First-principles data

Calculations on In2AlGaSe4 (P1) ((010)-plane biaxial strain: -1.6%) with PET-OMAD-S (machine-learned potential) yield an E_strained − E_unstrained of 2.310 meV per atom and an average in-plane stress (tensile positive) of -0.905 GPa.